{"formula": "supported Mg_6 cluster on bare β-phase Mo2N(001)", "case": "lowest flat-lying form", "xc": "DFT (PBEsol)", "minimum intra-cluster Mg-Mg bond length [Å]": 3.01, "minimum distance to surface N atoms [Å]": 2.11, "q_B(cluster) [e]": 5.95, "Σm_Hirshfeld over the cluster atoms (spin only) [μ_B]": 0.0, "adhesion energy of the cluster to the support, without cluster relaxation energy (positive = attractive) [eV]": 11.52}
{"formula": "Ru(0001)-supported Mg6 cluster", "case": "lowest flat-lying form", "xc": "r2SCAN+rVV10", "remark": "the program warned about an electronic state", "minimum intra-cluster Mg-Mg bond length [Å]": 3.04, "minimum distance to surface Ru atoms [Å]": 2.56, "q_B(cluster) [e]": 6.56, "Σm_Hirshfeld over the cluster atoms (spin only) [μ_B]": 0.0, "adhesion energy of the cluster to the support, without cluster relaxation energy (positive = attractive) [eV]": 13.47}